| crystal | symmetry | system | theory | result |
|---|---|---|---|---|
| In2SSe3Zn | #1 | free carriers (electrons) | HSE06+SOC | thermopower S with 1e+18 carriers/cm³ at 900 K -416 uV/K; thermopower S with 1e+19 carriers/cm³ at 900 K -226 uV/K; thermopower S with 1e+20 carriers/cm³ at 900 K -82 uV/K |
| Li8N2Se | #109 | free carriers (electrons) | r2SCAN+SOC | thermopower S with 1e+18 carriers/cm³ at 900 K -524 uV/K; thermopower S with 1e+19 carriers/cm³ at 900 K -329 uV/K; thermopower S with 1e+20 carriers/cm³ at 900 K -165 uV/K; thermopower S with 1e+21 carriers/cm³ at 900 K -100 uV/K |